DFT results

r²SCAN run on tetragonal intermetallic Fe4Pd4Ni (space group I4/mmm) finished: length of lattice vector a = 8.190 Å, c-axis lattice parameter = 3.585 Å, mass per unit volume = 9.774 g/cc, mean nearest-neighbour (NN) spacing = 2.613 Å, shortest interatomic distance d_min = 2.610 Å
r²SCAN run on trigonal WMoC (tungsten molybdenum carbide) (space group P-3m1), (10-10) face, 5.3 Å film finished: N(E) within ~0.2 eV of EF = 0.805 states/eV per atom